Simulation summary

Compound	Method	Remark	ΔH_rxn at 298 K [kJ/mol]
the gas-phase ligand exchange MoO2I2 + TiCl4 → MoO2ClI + TiCl3I	PBE0-D3(BJ)//ωB97X-D3(BJ)	not checked against measurements	11.3
the gas-phase protolysis AlH(CH3)2 + CH3CH(CH3)OH → AlH(CH3CH(CH3)O)(CH3) + CH4	CCSD(T)//ωB97X-D3(BJ)	-	-148.5